Simulation summary

When Y on Al's site next to a vacancy of N in wurtzite AlN (P63mc) (charge -1, spin 1, about Cs symmetry, nucleus: Al with 3 N at 1.90 to 1.95 Å, 2.91 Å from the atom with the most spin, mean of 2 alike) is calculated with DD-PBE0 on HSE06 geometries (remark: the ground state is unsure), the ²⁷Al nuclear quadrupole coupling constant (NQCC) is -4.30 MHz and the ∫(ρ↑ − ρ↓) dV over the atom's Voronoi cell is 0.269 electrons. We ran DD-PBE0 on HSE06 geometries on the F_O–C_O center in alpha-Al2O3 (R-3c, rhombohedral) (charge 0, spin 1/2, about C1 symmetry, nucleus: Al with 4 O at 1.82 to 2.08 Å and 1 C at 1.97 Å, 1.97 Å from the atom with the most spin) and found that its ²⁷Al nuclear quadrupole coupling constant (NQCC) is -11.8 MHz and its ∫(ρ↑ − ρ↓) dV over the atom's Voronoi cell is 0.041 electrons. When the Al_Si–Al_Si center in zinc-blende SiC (3C polytype, charge -1, spin 1/2, about C2v symmetry, nucleus: Al with 4 C at 1.96 to 2.01 Å, part of the defect, 2.01 Å from the atom with the most spin, mean of 2 alike) is calculated with r2SCAN on HSE06 geometries, the ²⁷Al nuclear quadrupole coupling constant (NQCC) is 7.53 MHz and the ∫(ρ↑ − ρ↓) dV over the atom's Voronoi cell is 0.027 electrons.